According to PBEsol, the (100) facet of monoclinic Al<sub>2</sub>In<sub>3</sub>P<sub>5</sub> in No. 5 (thickness t = 4.5 Å) has a surface energy of 1.1 J/m².

According to PBEsol, the (100) facet of orthorhombic Ba<sub>2</sub>HgSbBi in No. 36 (thickness t = 9.8 Å) has a surface energy of 0.6 J/m².

At the PBEsol level, the (100) facet of tetragonal BiCa<sub>4</sub>Te<sub>2</sub>I in No. 139 (thickness t = 6.3 Å) shows a surface energy of 0.3 J/m².

At the r²SCAN+rVV10 level, the (110) facet of cubic Cr<sub>2</sub>WV in No. 225 (thickness t = 8.3 Å) (remark: doubtful: it includes the strain energy of another functional's geometry) shows a surface energy of 3.7 J/m².

At the optB88-vdW level, the (110) facet of tetragonal Al<sub>2</sub>SiTe in No. 122 (thickness t = 10.5 Å) (remark: doubtful: it includes the strain energy of another functional's geometry) shows a surface energy of 0.8 J/m².

According to LDA, the (10-11) surface of Co2Sb3 in R-3c (5.2 Å film) (remark: doubtful: it includes the strain energy of another functional's geometry) has a surface energy of 1.2 J/m².

At the r²SCAN level, the (100) facet of tetragonal InCu<sub>3</sub>Se<sub>4</sub> in No. 121 (thickness t = 11.2 Å) shows a surface energy of 0.7 J/m².

At the vdW-DF-cx level, the (10-10) facet of hexagonal Zn<sub>6</sub>Y<sub>2</sub>Ge<sub>3</sub> in No. 189 (thickness t = 19.4 Å) (remark: doubtful: it includes the strain energy of another functional's geometry) shows a surface energy of 1.4 J/m².

According to SG4, the (001) surface of Au6Ag5Cu in Immm (6.1 Å film) (remark: doubtful: it includes the strain energy of another functional's geometry) has a surface energy of 1.2 J/m².

According to r²SCAN, the (010) facet of monoclinic Sc<sub>2</sub>Ge<sub>2</sub>Se<sub>5</sub> in No. 8 (thickness t = 10.9 Å) has a surface energy of 0.2 J/m².

According to HSE06, the (11-20) surface of Ga3B2NP4 in R3m (6.9 Å film) (remark: doubtful: it includes the strain energy of another functional's geometry) has a surface energy of 0.7 J/m².

According to PBEsol, the (0001) surface of VRu3 in P63/mmc (4.2 Å film) has a surface energy of 2.5 J/m².

According to SOGGA, the (110) facet of tetragonal Ag<sub>3</sub>RuSc<sub>4</sub> in No. 123 (thickness t = 11.5 Å) (remark: doubtful: it includes the strain energy of another functional's geometry) has a surface energy of 1.5 J/m².

At the LDA level, the (11-20) facet of rhombohedral AuCa<sub>2</sub>O<sub>2</sub>Br in No. 166 (thickness t = 9.4 Å) (remark: doubtful: it includes the strain energy of another functional's geometry) shows a surface energy of 0.8 J/m².

According to r²SCAN+SOC, the (100) facet of tetragonal AgSrTeF in No. 129 (thickness t = 10.7 Å) has a surface energy of 0.6 J/m².

At the PET-OMat-S (machine-learned potential) level, the (10-10) facet of trigonal GaZnNi<sub>4</sub>Hf<sub>2</sub> in No. 164 (thickness t = 10.5 Å) shows a surface energy of 2.3 J/m².

According to LDA, the (010) facet of monoclinic YCaO<sub>2</sub>Cl in No. 12 (thickness t = 5.9 Å) (remark: doubtful: it includes the strain energy of another functional's geometry) has a surface energy of 1.0 J/m².

At the PBEsol level, the (100) surface of MgZn2WN4 in I-42m (7.0 Å film) shows a surface energy of 2.2 J/m².

According to HSE06, the (110) facet of tetragonal B<sub>4</sub>CO<sub>4</sub> in No. 82 (thickness t = 4.0 Å) has a surface energy of 0.4 J/m².

According to r²SCAN+SOC, the (010) facet of monoclinic Ti<sub>3</sub>Zr<sub>2</sub>Si<sub>4</sub> in No. 14 (thickness t = 10.2 Å) (remark: doubtful: it includes the strain energy of another functional's geometry) has a surface energy of 2.5 J/m².

According to LDA, the (110) surface of rock-salt SnSe in Fm-3m (12.6 Å film) (remark: doubtful: it includes the strain energy of another functional's geometry) has a surface energy of 0.4 J/m².

At the PBEsol level, the (110) facet of orthorhombic cobalt monoboride in No. 62 (thickness t = 3.9 Å) shows a surface energy of 3.1 J/m².

At the sX-LDA level, the (110) surface of MgCdSSe in Pmn21 (10.8 Å film) (remark: doubtful: it includes the strain energy of another functional's geometry) shows a surface energy of 0.5 J/m².

At the PET-MAD-S 1.6 (machine-learned potential) level, the (110) surface of V9Mo in C2/m (8.0 Å film) shows a surface energy of 3.0 J/m².

According to PBEsol, the (11-20) surface of MgScS2 in R-3m (3.6 Å film) has a surface energy of 1.0 J/m².

According to r²SCAN, the (001) facet of orthorhombic BiCaLi in No. 62 (thickness t = 12.6 Å) has a surface energy of 0.7 J/m².

According to HSE06, the (10-11) surface of Mg8Ag6Sn in R-3 (12.8 Å film) (remark: doubtful: it includes the strain energy of another functional's geometry) has a surface energy of 0.9 J/m².

At the optB86b-vdW level, the (100) facet of tetragonal Ni<sub>2</sub>FeNb in No. 139 (thickness t = 9.0 Å) (remark: doubtful: it includes the strain energy of another functional's geometry) shows a surface energy of 2.7 J/m².

According to PBEsol, the (010) facet of orthorhombic InMg<sub>2</sub>Ba<sub>6</sub> in No. 69 (thickness t = 14.9 Å) has a surface energy of 0.3 J/m².

According to PBEsol, the (001) facet of orthorhombic Sn<sub>2</sub>Pt<sub>3</sub> in No. 62 (thickness t = 8.8 Å) has a surface energy of 1.0 J/m².

At the r²SCAN level, the (10-10) surface of Sc3Ir2In3 in P-62m (6.4 Å film) shows a surface energy of 1.6 J/m².

According to LDA, the (11-20) facet of hexagonal AgSrP in No. 194 (thickness t = 8.7 Å) (remark: doubtful: it includes the strain energy of another functional's geometry) has a surface energy of 1.1 J/m².